DFT results

Formula & System & Method & Remark & Surface-normal component of the infrared intensity per cell [km/mol] \\
\hline
α-cristobalite SiO2(101) with 4.9 single silanols per nm² & band of the O-H stretch of OH bonded to Si (one mode per cell) at the reacting site before the step Sn-O-H* + HfCl4 → Sn-O-HfCl3* + HCl (earlier: SnCl4 binds at O-H and loses Cl as HCl, then H2O replaces the grafted group's Cl with OH, releasing HCl (three times)), 1.6 nm² cell & rev-vdW-DF2 & not checked against measurements & 6.9 \\
(0001) surface of β-Si3N4 bearing 6.0 NH2 and 6.0 NH per square nanometer & band of the N-H stretch of hydrogen-bonded NH2 bonded to Hf and Si (the lower in wavenumber of 2 such; one mode per cell) at the reacting site before the step N-H* + N-Hf(NH2)3* → (N)2Hf(NH2)2* + NH3 (earlier: HfCl4 binds at N-H and loses Cl as HCl, then NH3 replaces the grafted group's Cl with NH2, releasing HCl (three times)), 1.5 nm² cell & rev-vdW-DF2 & not checked against measurements & 20 \\